## SnFeH [No. 51]
hybrid DFT (HSE06) results
remark: doubtful: it includes the strain energy of another functional's geometry
formation energy per atom: 0.50 eV atom⁻¹

## Sn3C2 [No. 119]
hybrid DFT (HSE06) results
remark: doubtful: it includes the strain energy of another functional's geometry
formation energy per atom: 1.07 eV atom⁻¹

## Hf2RhCu3Al2 [No. 156]
hybrid DFT (HSE06) results
remark: doubtful: it includes the strain energy of another functional's geometry
formation energy per atom: -0.53 eV atom⁻¹

## Sr2RhPt3Si4 [No. 115]
DFT (PBEsol) results
formation energy per atom: -0.96 eV atom⁻¹

## Pt4CuAl3 [P2/m]
hybrid DFT (HSE06) results
formation energy per atom: -0.99 eV atom⁻¹

## PtMo2Si2 [No. 12]
DFT (PBEsol) results
formation energy per atom: -0.36 eV atom⁻¹

## VNi8 [I4/mmm]
PET-OMat-S (machine-learned potential) results
formation energy per atom: -0.12 eV atom⁻¹

## SrCaMgPAs [No. 36]
PBEsol+D3(BJ) results
remark: doubtful: it includes the strain energy of another functional's geometry
formation energy per atom: -1.16 eV atom⁻¹